Calculated properties

monoclinic Ga2Si2O7 (C2/m, monoclinic), (110) surface plane
functional: r2SCAN
ionization energy: 8.25 eV

orthorhombic BaSc2Te4 (Pnma, orthorhombic), (100) surface plane
functional: r2SCAN
ionization energy: 4.22 eV

trigonal Ca2CdS3 (P-3m1, trigonal), (01-12) surface plane
functional: r²SCAN+rVV10
ionization energy: 5.19 eV

triclinic CaMo3Se4 (P-1, triclinic), (001) surface plane
functional: r2SCAN
ionization energy: 3.29 eV

triclinic Na8CdSb2O10 (P-1, triclinic), (010) surface plane
functional: r2SCAN
ionization energy: 3.82 eV

monoclinic NaLiTeS3 (P21/c, monoclinic), (100) surface plane
functional: r2SCAN
ionization energy: 5.61 eV

orthorhombic CeZr2N4 (Pnma, orthorhombic), (001) surface plane
functional: r2SCAN
ionization energy: 4.92 eV

FeNbO4 (I41md), (100) surface
functional: r2SCAN
ionization energy: 7.18 eV